- WCrCN (space group P3m1), (11-20)-oriented surface, 8.4 Å thick film: DFT (PBEsol) density of states within about 0.2 eV of the Fermi level 0.395 states/eV per atom
- Au2PtY (space group I4/mmm): DFT (PBEsol) volume 18.2 Å³/atom
- ordered Ba0.2Ca0.8Pd (space group P4/mmm), Pt at the Pd position (13-fold site), sublattice concentration 1/20: r2SCAN+rVV10 density of states within about 0.4 eV of the Fermi level 0.331 states/eV per atom
- In2RbCsBr4 (space group C2): HSE06 hybrid DFT (remark: doubtful: it relaxed to a cell whose proportions differ from the given one's by over 8%) energy of mixing from CsInBr2 and RbInBr2 in the C2/c structure 3.796 meV/atom